Simulation summary

Co$_2$Sc$_2$Ta (Cmmm, orthorhombic) / DFT (PBEsol) (remark: without LO-TO splitting) / highest Γ-point phonon frequency 214 cm⁻¹
CaO$_4$Sr (C2/m, monoclinic) / MACE-MPA-0 (machine-learned potential) (remark: doubtful: it relaxed to a cell whose proportions differ from the given one's by over 8%; without LO-TO splitting) / highest Γ-point phonon frequency 835 cm⁻¹
ZrTa3Sn2 (Fmm2) / PET-OMAD-S (machine-learned potential) (remark: without LO-TO splitting) / highest Γ-point phonon frequency 276 cm⁻¹
Au$_5$Bi$_2$CuGa$_2$ (P3m1, trigonal) / PET-OMat-S (machine-learned potential) (remark: without LO-TO splitting) / highest Γ-point phonon frequency 183 cm⁻¹
IrRhZnGa (F-43m) / PET-OMat-S (machine-learned potential) (remark: without LO-TO splitting) / highest Γ-point phonon frequency 209 cm⁻¹
HfS$_6$Sn$_2$, 2D form / DFT (PBEsol) (remark: without LO-TO splitting) / highest Γ-point phonon frequency 344 cm⁻¹
CuIO (Pna2$_1$, orthorhombic) / rVV10 (remark: without LO-TO splitting) / highest Γ-point phonon frequency 640 cm⁻¹
Bi$_4$SSc$_5$ (I4/mmm, tetragonal) / DFT (PBEsol) (remark: without LO-TO splitting) / highest Γ-point phonon frequency 344 cm⁻¹
Cu$_2$InSn (Cmmm, orthorhombic) / PET-OMat-S (machine-learned potential) (remark: doubtful: it relaxed to a cell whose proportions differ from the given one's by over 8%; without LO-TO splitting) / highest Γ-point phonon frequency 157 cm⁻¹
Ni2AuCuIn8 (P422) / PET-OMat-S (machine-learned potential) (remark: without LO-TO splitting) / highest Γ-point phonon frequency 186 cm⁻¹
As$_3$Mg$_3$Pb$_2$Sb$_3$Sn (Cm, monoclinic) / PET-MAD-S 1.6 (machine-learned potential) (remark: without LO-TO splitting) / highest Γ-point phonon frequency 293 cm⁻¹
Au$_5$PdZn$_4$ (Cmmm, orthorhombic) / DFT (PBEsol) (remark: without LO-TO splitting) / highest Γ-point phonon frequency 187 cm⁻¹
Co$_4$MnPd (Cm, monoclinic) / MACE-MPA-0 (machine-learned potential) (remark: without LO-TO splitting) / highest Γ-point phonon frequency 217 cm⁻¹
TiNbGe2Si2 (F222) / DFT (PBEsol) (remark: without LO-TO splitting) / highest Γ-point phonon frequency 375 cm⁻¹
Hf$_3$O$_8$V (Pm, monoclinic) / PET-OMat-S (machine-learned potential) (remark: doubtful; without LO-TO splitting) / highest Γ-point phonon frequency 958 cm⁻¹
Co$_3$Ni$_3$Pd$_2$ (P3m1, trigonal) / EAM (force field) (remark: without LO-TO splitting) / highest Γ-point phonon frequency 298 cm⁻¹
Ir3PdCu2 (P4mm) / SevenNet-l3i5 (machine-learned potential) (remark: without LO-TO splitting) / highest Γ-point phonon frequency 239 cm⁻¹
SbVO4 (I41/a) / PET-OMAD-S+D3(BJ) (machine-learned potential) (remark: without LO-TO splitting) / highest Γ-point phonon frequency 772 cm⁻¹
AlNi$_2$Ti (P4/mmm, tetragonal) / hybrid DFT (HSE06) (remark: without LO-TO splitting) / highest Γ-point phonon frequency 343 cm⁻¹
TlUF6 (R-3) / SevenNet-0 (machine-learned potential) (remark: without LO-TO splitting) / highest Γ-point phonon frequency 551 cm⁻¹
ScAgLi2 (Fm-3m) / DFT (PBEsol) (remark: without LO-TO splitting) / highest Γ-point phonon frequency 368 cm⁻¹
Bi6O8S (R-3) / SevenNet-l3i5 (machine-learned potential) (remark: without LO-TO splitting) / highest Γ-point phonon frequency 554 cm⁻¹
C$_{22}$H$_8$NiO$_6$S$_{12}$ (P2$_1$/c, monoclinic), at 3 gigapascals / rVV10 (remark: doubtful: the cell isn't fully relaxed; without LO-TO splitting) / highest Γ-point phonon frequency 3171 cm⁻¹
PdRu$_6$Sn$_4$ (P3m1, trigonal) / PET-OMat-S (machine-learned potential) (remark: without LO-TO splitting) / highest Γ-point phonon frequency 237 cm⁻¹